DFT results

## SiO$_2$/4H-SiC(11-20) interface, added Si atom (bonded to 4 Si at 2.15 to 2.17 Å; 3.7 Å into the 4H-SiC from the interface) at Si on C's site (charge 0; 3.7 Å into the 4H-SiC from the interface) in a stack
PBEsol ΔSCF on HSE06 geometries results
remark: atoms' shifts narrowly missed their lab check; one small model of the interface; the frozen core made Si's shifts 12% too large in test molecules
Si 2p XPS peak shift toward higher binding energy relative to the mean line inside defect-free 4H-SiC: -2.75 eV
initial-state term of the Si 2p XPS chemical shift, measured from the mean peak position within the 4H-SiC of the defect-free model: -2.43 eV
total minus initial-state Si 2p core-level shift, both referenced to the mean line inside defect-free 4H-SiC: -0.32 eV

## SiO$_2$/Si(001) stack stretched biaxially by 1.5%, Si atom (bonded to 3 Si at 2.35 to 2.52 Å; 2.1 Å from the defect's centre; 8.6 Å into the Si from the interface) at a Si vacancy (charge 0; 7.6 Å into the Si from the interface) in a stack
PBEsol ΔSCF on HSE06 geometries results
remark: atoms' shifts narrowly missed their lab check; one small model of the interface; the frozen core made Si's shifts 12% too large in test molecules
E$_B$(Si 2p, with defect) − E$_B$(Si 2p, same atom without defect): 0.17 eV
ΔE$_B$^initial(Si 2p) vs. the same atom without the defect: 0.53 eV
final-state contribution to the Si 2p core-level shift relative to the same atom without the defect: -0.36 eV

## Si$_4$O$_5$N$_2$ layer on the (001) surface of silicon, Si atom (bonded to 4 Si at 2.37 to 2.43 Å; 2.9 Å from the defect's centre; 2.1 Å into the Si from the interface) at interstitial H (charge -1; 1.0 Å into the Si from the interface) in a stack
HSE06 ΔSCF results
remark: atoms' shifts narrowly missed their lab check; one small model of the interface; a bond of the stack has broken; the frozen core made Si's shifts 12% too large in test molecules
ΔE$_B$(Si 2p) referenced to the mean E$_B$ inside the Si without the defect: -0.44 eV